First-principles data

## C12H24Ba2Cl2N4NiO18 in P-1
r2SCAN+U+rVV10 results
hole eff. mass (in-plane): 13 m₀
m*_DOS,h: 7.9 m₀
effective density of states in the valence band at 300 K: 5.6e+20 cm⁻³
splitting between the top valence band and the next same-spin band: 0.41 eV
energy offset to the valence-band maximum of the other spin channel: 0.48 eV

## Fr2CrH4F10 in P21/c
r2SCAN+U results
average Bader charge of Fr: 0.97 e
average Bader charge of Cr: 2.33 e
average Bader charge of H: 0.75 e
average Bader charge of F: -0.73 e